DFT results

IrGe<sub>4</sub> (P3<sub>1</sub>21, #152), Sc<sub>Ir</sub> center, 1 in every 6 substituted
functional: HSE06
remark: doubtful: it includes the strain energy of another functional's geometry
ΔE<sub>sub</sub>: 2.42 eV

CsNiC<sub>2</sub>N<sub>2</sub>Cl (I4/mmm, #139), Cu<sub>Ni</sub> center (next to 4 C), 1 in every 4 substituted
functional: WC
remark: doubtful
M<sub>tot</sub> per cell: 3 μB

SrFeRuO<sub>6</sub> (P312, #149)
functional: PBEsol
remark: doubtful
net magnetization: 0.00 μB per atom

Y<sub>4</sub>IrIn (F-43m, #216), Co<sub>Ir</sub> center, 1 in every 4 substituted
functional: r2SCAN+rVV10
ΔE<sub>sub</sub>: 2.16 eV

TiVO<sub>4</sub>(0 0 1) slab (C2/m, #12), thickness t = 6.2 Å
functional: HSE06
largest atomic spin magnetic moment: 0.755 μB

NaCl-type strontium sulfide(0 0 1) slab, thickness t = 12.0 Å
functional: PBEsol
ionization energy: 4.57 eV

CaRuZn (C2/m, #12), Mg<sub>Ca</sub> center, 1 in every 12 substituted
functional: r2SCAN+SOC
D(E) averaged from about 0.4 eV below to about 0.4 eV above E<sub>F</sub>: 0.564 states/eV per atom

BaSrAg<sub>2</sub>Sb<sub>2</sub>Se<sub>6</sub> (Pm, #6)
functional: MS1
ΔE<sub>mix</sub> vs. P21/m BaAgSbSe<sub>3</sub> and P21/m SrAgSbSe<sub>3</sub>: 2.924 meV per atom

Ba<sub>2</sub>SrRuO<sub>5</sub> (Immm, #71)
functional: HSE06
net magnetization: 0.04 μB per atom

SrCaCr2O8 (I-4m2)
functional: PET-MAD-S 1.6 (machine-learned potential)
minimum optical phonon frequency ω<sub>min</sub> at the Γ point (imaginary modes negative): 45.29 1/cm

TiV<sub>2</sub>Si<sub>6</sub>(0 0 1) slab (C222, #21), thickness t = 6.4 Å
functional: PBEsol
net magnetization: 0.25 μB per atom

CaAlSi(1 0 0) slab (I4<sub>1</sub>md, #109), thickness t = 8.4 Å
functional: BEEF-vdW
E<sub>vac</sub> − E<sub>F</sub>: 3.88 eV